Simulation summary

Q: What does r²SCAN+rVV10 give for PdPtBr6 in P-31m?
A: The spacing between the uppermost valence band and the next one of like spin is 0.00 eV.

Q: What does DFT-r2SCAN give for Sc5CoAg2 in Pbam, orthorhombic?
A: The μ_0M_s is 0.005 T and the spin polarization of the density of states at the Fermi level is 15 %.

Q: What does DFT-r2SCAN give for Mg6AlSn in Amm2, orthorhombic?
A: The volume is 21.6 Å³/atom.

Task: estimate the r²SCAN+rVV10 result for SnBi2As3 in I4/mmm, tetragonal.
Answer: Sn 5s electron count per atom (filled states) 1.6, occupied Sn 5s band centre relative to E_F -6.76 eV, Sn 5p electron count per atom (filled states) 2.1, Bi 6s electron count per atom (filled states) 1.9, occupied Bi 6s band centre relative to E_F -10.91 eV and Bi 6p electron count per atom (filled states) 2.6

Q: What does r²SCAN+U give for Sr7Mn4O13 in P21/c?
A: The shear modulus μ is 53.6 GPa, the Young's modulus of elasticity is 135 GPa, the Poisson's ratio (μ) is 0.25, the mass density is 5.11 g/cc, the bulk modulus of elasticity is 89.3 GPa and the universal anisotropy factor A_U is 0.23.

Task: estimate the DFT-r2SCAN result for Ce3Tl in Pm-3m, cubic.
Answer: average QTAIM charge of Ce 0.59 e and average QTAIM charge of Tl -1.76 e

Task: estimate the DFT-r2SCAN result for ZnNi2Se3 in P-3m1.
Answer: average QTAIM charge of Zn 0.54 e, average QTAIM charge of Ni 0.33 e and average QTAIM charge of Se -0.40 e

Task: estimate the DFT-r2SCAN result for Ni3Sb2Te2 in C2/m.
Answer: Te 5s electron count per atom (filled states) 1.9, occupied Te 5s band centre relative to E_F -12.12 eV, Te 5p electron count per atom (filled states) 4.2 and occupied Te 5p band centre relative to E_F -4.10 eV

Task: estimate the r²SCAN+rVV10 result for Tl3Np3GeS8 in R-3m.
Answer: conduction-band effective mass parallel to the ab plane 2.9 m_0 and electron mass parallel to the c-axis 27 m_0

Task: estimate the r²SCAN+U+rVV10 result for CrRhBr6 in C2, monoclinic.
Answer: hole mass m_h along the layers 3.8 m_0, valence-band density-of-states effective mass 2.2 m_0, valence band effective density of states N_v at room temperature 8.4e+19 cm⁻³, spacing between the uppermost valence band and the next one of like spin 0.18 eV and absolute VBM↑–VBM↓ separation 0.05 eV

Task: estimate the DFT-HSE06 result for Ag2BO2F in Cmcm.
Answer: calculated minimum vertical gap between the valence and conduction bands 2.69 eV and calculated E_g^SOC 2.68 eV

Task: estimate the DFT-r2SCAN result for ZrVCo2 in Pnma, orthorhombic.
Answer: Zr-4d N(E_F) per eV per Zr atom 0.60, V-3d N(E_F) per eV per V atom 0.68 and Co-3d N(E_F) per eV per Co atom 0.57

Task: estimate the DFT-r2SCAN result for La6RuAu5 in Immm, orthorhombic.
Answer: plasma frequency ω_p 3.48 eV, rms band velocity at the Fermi level 3.83 ×10⁵ m/s, resistivity–mean free path product (ρλ) 16.9 ×10⁻¹⁶ Ω m², plasma frequency along the direction where it is lowest 3.29 eV, maximum plasma energy ħω_p 3.62 eV and ρλ product along the best axis 15.8 ×10⁻¹⁶ Ω m²

Q: What does DFT-r2SCAN give for YNiRhSn in F-43m, cubic?
A: The Ni-site μ_spin magnitude (incl. SOC) is 0.29 μ_B.

Task: estimate the DFT-r2SCAN result for FeTeS in Pmn21, orthorhombic.
Answer: avg. Bader vol. (Fe) 10.7 Å3, avg. Bader vol. (Te) 22.3 Å3 and avg. Bader vol. (S) 18.8 Å3

Task: estimate the DFT-r2SCAN result for Pr3Ni6Si2 in Im-3m, cubic.
Answer: avg. Bader vol. (Pr) 20.1 Å3, avg. Bader vol. (Ni) 13.8 Å3 and avg. Bader vol. (Si) 17.2 Å3